When a sheet of W2SeTe3 is calculated with HSE06@PBE, the calculated Eg (direct) is 1.577 eV.